Calculated properties

Task: estimate the DFT (r2SCAN) result for a freestanding 0.87 nm (111) film of orthorhombic TiSi₂ in Fddd, orthorhombic (a < b < c setting, 14 atomic layers, Si-terminated on both faces with the cut 0.28 Å above the next Si layer, ordered O adlayer of 4.4 atoms/nm² on the top face, 300 K, current along [1-10], projected onto atomic spheres) (remark: partly reconstructed from the ideal cut).
Answer: proportion of the total ballistic conductance G_bal in atomic plane 6 from the top (a plane of silicon) 2.2 %, proportion of the total ballistic conductance G_bal in atomic plane 7 from the top (a plane of silicon) 1.7 %, proportion of the total ballistic conductance G_bal in atomic plane 8 from the top (a plane of silicon) 2.0 %, proportion of the total ballistic conductance G_bal in atomic plane 9 from the top (a plane of silicon) 2.1 %, proportion of the total ballistic conductance G_bal in atomic plane 10 from the top (a plane of titanium) 17.6 % and proportion of the total ballistic conductance G_bal in atomic plane 11 from the top (a plane of titanium) 19.3 %

Task: estimate the DFT (r2SCAN) result for a freestanding 0.78 nm (101) film of tetragonal Ta₂Si in I4/mcm, tetragonal (12 atomic layers thick, Ta surface and Si subsurface layers 0.34 Å apart on each side before relaxation, [1-1-1] transport at 300 K, resolved by projection onto atom-centered spheres).
Answer: proportion of the total ballistic conductance G_bal in atomic plane 1 from the top (a plane of tantalum) 15.6 %, proportion of the total ballistic conductance G_bal in atomic plane 2 from the top (a plane of silicon) 1.6 %, proportion of the total ballistic conductance G_bal in atomic plane 3 from the top (a plane of tantalum) 13.5 %, proportion of the total ballistic conductance G_bal in atomic plane 4 from the top (a plane of tantalum) 7.7 %, proportion of the total ballistic conductance G_bal in atomic plane 5 from the top (a plane of silicon) 0.5 % and proportion of the total ballistic conductance G_bal in atomic plane 6 from the top (a plane of tantalum) 11.0 %

Task: estimate the DFT (r2SCAN) result for a free-standing [110] nanowire (d = 1.67 nm) of cubic Rh in Fm-3m, cubic (longitudinal transport at 300 K, 43 atoms per period, from projections onto atom-centered spheres) (remark: magnetic here, unlike the bulk, perhaps spuriously; functionals differ widely on its moments).
Answer: ballistic conductance fraction at undercoordinated sites 49.0 %

Q: What does DFT (r2SCAN) give for a freestanding 2.94 nm (11-20) film of hexagonal TaN in P-6m2, hexagonal (decomposed using atomic-sphere projections, conduction along [0001] at 300 K, film of 20 atomic planes) (remark: magnetic here, unlike the bulk, perhaps spuriously)?
A: The proportion of the total ballistic conductance G_bal on the Ta and N atoms of plane 7 from the top is 0.8 %, the proportion of the total ballistic conductance G_bal on the Ta and N atoms of plane 8 from the top is 0.8 %, the proportion of the total ballistic conductance G_bal on the Ta and N atoms of plane 9 from the top is 0.6 % and the proportion of the total ballistic conductance G_bal on the Ta and N atoms of plane 10 from the top is 0.6 %.

Q: What does DFT (r2SCAN) give for a freestanding 2.9 nm (100) film of cubic AuAl₂ in Fm-3m, cubic (conduction along [011] at 300 K, decomposed by atomic-sphere projection, 19 layers of atoms, each face ending in aluminum)?
A: The proportion of the total ballistic conductance G_bal in atomic plane 7 from the top (a plane of aluminum) is 3.7 %, the proportion of the total ballistic conductance G_bal in atomic plane 8 from the top (a plane of gold) is 6.5 %, the proportion of the total ballistic conductance G_bal in atomic plane 9 from the top (a plane of aluminum) is 3.9 % and the proportion of the total ballistic conductance G_bal in atomic plane 10 from the top (a plane of gold) is 6.7 %.

Q: What does DFT (r2SCAN) give for a freestanding 1.2 nm (10-10) film of hexagonal TaSi₂ in P6₂22, hexagonal (17 atomic planes thick, silicon outermost on each side, initially 0.66 Å from the silicon plane beneath, conduction along [1-210] at 300 K, decomposed by atomic-sphere weights)?
A: The proportion of the total ballistic conductance G_bal in atomic plane 7 from the top (a plane of silicon) is 1.6 %, the proportion of the total ballistic conductance G_bal in atomic plane 8 from the top (a plane of silicon) is 1.2 %, the proportion of the total ballistic conductance G_bal in atomic plane 9 from the top (a plane of tantalum) is 14.2 %, the proportion of the total ballistic conductance G_bal in atomic plane 10 from the top (a plane of silicon) is 1.0 %, the proportion of the total ballistic conductance G_bal in atomic plane 11 from the top (a plane of silicon) is 1.8 % and the proportion of the total ballistic conductance G_bal in atomic plane 12 from the top (a plane of tantalum) is 10.1 %.

Task: estimate the DFT (r2SCAN) result for a freestanding 1.75 nm (100) film of cubic CoSi in P2₁3, cubic (32 atomic layers, Co/Si termination on both surfaces, each cut 0.87 Å above the next Co/Si layer, ordered O adlayer on the top surface at 5.2 atoms/nm², T = 300 K, transport along the higher-conductance in-plane <100> direction, projected onto atomic spheres) (remark: magnetic here, unlike the bulk, perhaps spuriously).
Answer: proportion of the total ballistic conductance G_bal in atomic plane 18 from the top (a plane of silicon) 0.2 %, proportion of the total ballistic conductance G_bal in atomic plane 19 from the top (a plane of silicon) 0.2 %, proportion of the total ballistic conductance G_bal in atomic plane 20 from the top (a plane of cobalt) 3.9 %, proportion of the total ballistic conductance G_bal in atomic plane 21 from the top (a plane of cobalt) 5.0 %, proportion of the total ballistic conductance G_bal in atomic plane 22 from the top (a plane of silicon) 0.3 % and proportion of the total ballistic conductance G_bal in atomic plane 23 from the top (a plane of silicon) 0.4 %

Q: What does DFT (r2SCAN) give for a freestanding 1.05 nm (10-11) film of hexagonal Re in P6₃/mmc, hexagonal (10-atomic-layer slab, both surfaces Re-terminated and cut 0.35 Å above the next layer, T = 300 K, transport along [1-210], projected onto atomic spheres)?
A: The layer-resolved ballistic conductance fraction (layer 1 from the top) is 14.2 %, the layer-resolved ballistic conductance fraction (layer 2 from the top) is 14.7 %, the layer-resolved ballistic conductance fraction (layer 3 from the top) is 6.9 %, the layer-resolved ballistic conductance fraction (layer 4 from the top) is 6.7 % and the layer-resolved ballistic conductance fraction (layer 5 from the top) is 7.5 %.

Q: What does DFT (r2SCAN) give for a freestanding 2.34 nm (001) film of tetragonal TaAs in I4₁md, tetragonal (16 atomic planes, asymmetric termination (top: Ta), 300 K, I ∥ in-plane <100> axis of lower conductance, from atomic-sphere weights) (remark: a lower magnetic state may have been missed; the relaxation wasn't fully converged; magnetic here, unlike the bulk, perhaps spuriously)?
A: The proportion of the total ballistic conductance G_bal in atomic plane 1 from the top (a plane of tantalum) is 22.2 %, the proportion of the total ballistic conductance G_bal in atomic plane 2 from the top (a plane of arsenic) is 2.4 %, the proportion of the total ballistic conductance G_bal in atomic plane 3 from the top (a plane of tantalum) is 13.6 %, the proportion of the total ballistic conductance G_bal in atomic plane 4 from the top (a plane of arsenic) is 1.5 %, the proportion of the total ballistic conductance G_bal in atomic plane 5 from the top (a plane of tantalum) is 10.4 % and the proportion of the total ballistic conductance G_bal in atomic plane 6 from the top (a plane of arsenic) is 1.1 %.

Task: estimate the DFT (r2SCAN) result for a freestanding 1.17 nm (10-10) film of hexagonal Ru in P6₃/mmc, hexagonal (atomic layers: 10, termination: Ru on both faces, cut 0.78 Å above the adjacent layer, top-face adsorbate: ordered F, 8.7 at./nm², temperature: 300 K, transport direction: [1-210], projection: atomic spheres) (remark: magnetic here, unlike the bulk, perhaps spuriously; functionals differ widely on its moments).
Answer: ballistic conductance projected onto the F adsorbate, normalized to the total 1.3 %, layer-resolved ballistic conductance fraction (layer 1 from the top) 12.9 %, layer-resolved ballistic conductance fraction (layer 2 from the top) 12.8 %, layer-resolved ballistic conductance fraction (layer 3 from the top) 8.0 %, layer-resolved ballistic conductance fraction (layer 4 from the top) 7.7 % and layer-resolved ballistic conductance fraction (layer 5 from the top) 9.2 %

Task: estimate the DFT (r2SCAN) result for a freestanding 2.95 nm (001) film of tetragonal NbAs in I4₁md, tetragonal (ordered adsorption of 8.3 O atoms per nm² on the top Nb face of an asymmetrically terminated film 20 atomic layers thick, current flow at 300 K along the in-plane <100> direction that conducts less, from projections on atom-centered spheres).
Answer: proportion of the total ballistic conductance G_bal in atomic plane 6 from the top (a plane of arsenic) 0.5 %, proportion of the total ballistic conductance G_bal in atomic plane 7 from the top (a plane of niobium) 3.6 %, proportion of the total ballistic conductance G_bal in atomic plane 8 from the top (a plane of arsenic) 0.3 %, proportion of the total ballistic conductance G_bal in atomic plane 9 from the top (a plane of niobium) 3.0 %, proportion of the total ballistic conductance G_bal in atomic plane 10 from the top (a plane of arsenic) 0.3 % and proportion of the total ballistic conductance G_bal in atomic plane 11 from the top (a plane of niobium) 3.6 %

Task: estimate the DFT (r2SCAN) result for a free-standing [0001] nanowire (d = 0.79 nm) of hexagonal Ti in P6₃/mmc, hexagonal (longitudinal transport at 300 K, 13 atoms per period, from projections onto atom-centered spheres) (remark: partly reconstructed from the ideal cut; a lower magnetic state may have been missed; magnetic here, unlike the bulk, perhaps spuriously).
Answer: ballistic conductance fraction at undercoordinated sites 93.0 %

Task: estimate the DFT (r2SCAN) result for a free-standing 1.91 nm thick (110) film of ZrSi2 in Cmcm (32 atomic layers, both faces Si-terminated and cut 0.37 Å above the next Si layer, 300 K, current along [001], by projection on atomic spheres).
Answer: proportion of the total ballistic conductance G_bal in atomic plane 1 from the top (a plane of silicon) 5.0 %, proportion of the total ballistic conductance G_bal in atomic plane 2 from the top (a plane of silicon) 3.0 %, proportion of the total ballistic conductance G_bal in atomic plane 3 from the top (a plane of silicon) 3.6 %, proportion of the total ballistic conductance G_bal in atomic plane 4 from the top (a plane of zirconium) 6.9 %, proportion of the total ballistic conductance G_bal in atomic plane 5 from the top (a plane of zirconium) 7.4 % and proportion of the total ballistic conductance G_bal in atomic plane 6 from the top (a plane of silicon) 1.4 %